Computed values

With DFT-r2SCAN, we obtain for CaYZn10 [Pmmm] a G of 53.9 GPa, a Young modulus of 133 GPa, a negative ratio of transverse to axial strain of 0.23, a crystallographic density D_x of 6.46 g cm⁻³, a bulk modulus of 81.4 GPa and an elastic anisotropy index Aᵁ of 0.14.

Calculations on Ba6IrO [P-31m] with r²SCAN+rVV10 yield a G of 4.2 GPa, a Young modulus of 11.4 GPa, a negative ratio of transverse to axial strain of 0.35, a crystallographic density D_x of 4.54 g cm⁻³, a bulk modulus of 12.0 GPa and an elastic anisotropy index Aᵁ of 15.